Computed values

Task: estimate the r2SCAN+rVV10 result for tetragonal (P42/nmc) HfO2 with Tb on 12.5% of the cation sites and compensating vacancies on 3.12% of the O sites (stress-free, one quasi-random Hf28Tb4O62 cell) (remark: the tetragonal cell is distorted, and is tetragonal only on average).
Answer: average effective coordination number of Tb 7.8, d_mean(Tb), bond length 2.353 Å, average effective coordination number of Hf 6.6, d_mean(Hf), bond length 2.134 Å, average effective coordination number of O 3.4 and d_mean(O), bond length 2.153 Å